compound; system; theory; remark; result
InP(110) slab, initially bare, with H surface coverage of 8.2 atoms per square nanometre; 1.47 nm^2 surface supercell; r2SCAN+rVV10; from a provisional projection; "initial mean ICOHP of intact P–In backbonds, surface P later bonded to 1 added H -4.80 eV; post-modification mean ICOHP of surviving back bonds to In at surface P bonded to 1 added H -4.36 eV"
bixbyite-type In2O3(111) prefluorinated with 3.4 F/nm² in bridge sites, after uptake of 4.5 HF/nm²; 1.78 nm^2 surface supercell; r2SCAN+rVV10; "a rebuilt layer, which a real surface needn't reach; from a provisional projection"; "initial mean ICOHP of intact O–In backbonds, surface O later bonded to 1 added H -4.22 eV; post-modification mean ICOHP of surviving back bonds to In at surface O bonded to 1 added H -3.26 eV"